DFT results

crystal; system; theory; remark; result
an O vacancy with added H and F near the interface of amorphous Al2O3 on amorphous InGaZn4O7; 0.1 Å into the amorphous Al2O3 from interface 1; HISS; "one site in one model; a nearby site is lower; a lower state of another sort isn't counted; a lower structure may be missing; not checked against measurements"; "ΔE_pass vs. gas-phase H2 and F2 molecules, negative if exothermic, EF at the mid-gap of a-InGaZn4O7 -6.00 eV; passivation reaction energy (negative if exothermic) from HF (Fermi level at mid-gap of amorphous InGaZn4O7) -2.96 eV"
single gas-phase pair of neutral K and Kr atoms; pair potential normalized to the Coulomb repulsion of the bare nuclei, lowest electronic state obtained; scalar-relativistic r2SCAN; not checked against measurements; "φ(r = 3.25 Å) 3.22e-05; φ(r = 3.5 Å) 1.86e-05"
reaction Ti(N(CH3)2)2Cl* + Al(CH3)3Cl* → Ti(N(CH3)2)2(CH3)Cl* + Al(CH3)2Cl* on Al-terminated γ-TiAl(110); -; harmonic transition-state theory on r2SCAN+rVV10//rev-vdW-DF2; "the same calculation in rev-vdW-DF2 missed its lab check on barriers; only an estimate, as no saddle converged; the slab's lower magnetic state isn't used"; log10 kb (s⁻¹ per site, unit coverages) at 300 °C -5.2
C2H4 adsorbed on Ru(0001) precovered with 9.8 CH per nm²; 1.02 nm² cell; rev-vdW-DF2; -; "total net Bader charge summed over the adsorbate atoms -0.22 e; ΔWF on adsorption -0.31 eV; largest harmonic frequency of the adsorbed species 3071 cm⁻¹"